## Si, Zn–C complex (ZnSi–CSi), charge -1, spin 1/2, about Cs symmetry, nucleus: Si with 4 Si at 2.36 to 2.38 Å, 3.9 Å from the atom with the most spin, mean of 2 alike
r2SCAN on HSE06 geometries results
remark: the isotropic part lacks core polarization
²⁹Si Fermi contact term: -20.0 MHz
axial component b of the ²⁹Si hyperfine tensor (A∥ = a + 2b): -4.49 MHz